{"compound": "ScHf4Rh5", "space_group": "P4/mmm", "method": "r²SCAN", "interband ε2 (3 eV)": 7.7, "interband ε2 (5 eV)": 13}
{"compound": "TaWIr₆", "space_group": "P4/mmm, No. 123", "method": "r²SCAN", "interband ε2 (3 eV)": 34, "interband ε2 (5 eV)": 15}
{"compound": "LaAgSi", "space_group": "P6₃/mmc, No. 194", "method": "r²SCAN", "interband ε2 (3 eV)": 11, "interband ε2 (5 eV)": 7.7}
{"compound": "Y₂Ni₃Si₅", "space_group": "Ibam, No. 72", "method": "r²SCAN", "interband ε2 (0.5 eV)": 63, "interband ε2 (0.75 eV)": 46, "interband ε2 (1 eV)": 37, "interband ε2 (1.25 eV)": 27, "interband ε2 (1.5 eV)": 20, "interband ε2 (2 eV)": 18}